Computed values

Formula & Symmetry & System & Method & Remark & Result \\
\hline
Ge1 O8 Si1 Sn2 & P2/m & - & PBEsol & - & energy of formation -1.95 eV/atom \\
Ag1 Ni1 & P4/mmm & - & PBE & - & volume 14.3 Å³/atom \\
Ba3 O9 Sn1 Ti2 & Amm2 & +2.4% strain applied along the [001] axis & PBE & - & volume 13.8 Å³/atom \\
Nb2 S1 Se1 Te2 & P3m1 & - & LDA & - & density of states within about 0.2 eV of the Fermi level 1.167 states/eV per atom \\
GeSi3O8 & P312 & P312 order with 50% unlike pairs & r2SCAN & - & computed band gap 5.41 eV \\
Co1 Ni1 O2 & R$\bar{3}$m & lattice fixed to that of PtCoO$_2$ & PBE & doubtful & density of states within about 0.2 eV of the Fermi level 0.789 states/eV per atom; spin polarisation near the Fermi level -30.19 % \\
BiInS3 & - & sheet & SCAN & doubtful & ionization energy 6.42 eV \\
O6 Si2 Ti1 & C222 & -2.4% strain applied along the [010] axis & LDA & - & energy relative to the unstrained cell 2.105 meV/atom; uniaxial stress, positive in tension -1.779 GPa \\
Eu2RuIrGe2 & Pmc21 & - & PBE+U & - & largest spin moment on one atom 6.720 μB \\
Nb3 O9 Pb2 Sn1 & P$\bar{3}$m1 & -2% strain applied along the [11$\bar{2}$0] axis & PBEsol & - & density of states within about 0.4 eV of the Fermi level 0.352 states/eV per atom; energy relative to the unstrained cell 0.479 meV/atom; uniaxial stress, positive in tension -0.633 GPa \\
As1 Bi1 O6 Ru2 & R3 & P = 6 GPa & PBEsol & - & lattice constant a 5.581 Å; lattice constant c 12.29 Å; density 8.745 g/cm³; mean distance to the nearest neighbour 2.040 Å; shortest distance from Bi to its first shell of neighbours 2.314 Å; longest distance from Bi to its first shell of neighbours 2.449 Å \\
Mo2 Re2 S1 Se7 & P3m1 & - & r2SCAN+D3(BJ) & - & energy of formation -0.47 eV/atom \\